Simulation summary

Within HSE06, Sr2AuSb (Fm-3m) (remark: without LO-TO splitting) is found to have a maximum zone-center phonon frequency (no LO-TO splitting) of 118 cm-1.
Within a calculation of effective masses (r²SCAN on HSE06's structure, without spin-orbit coupling), K₂SrNb₂O₇ (I4/mmm) is found to have a separation ΔE between the top valence band and the next lower band at the hole band edge of 0.03 eV, a minimum interband spacing to the next-higher band over near-edge electron states of 0.07 eV and a closest approach in energy of the top valence band to the next lower band around the VBM of 0.00 eV.
LaMgSiB3 (P4/mmm) was studied in r²SCAN, where its formation energy from the elements equals -0.56 eV atom⁻¹.
Within r²SCAN+rVV10, PbSnBr₂ (R3̄m) is found to have a formation energy from the elements of -0.34 eV atom⁻¹.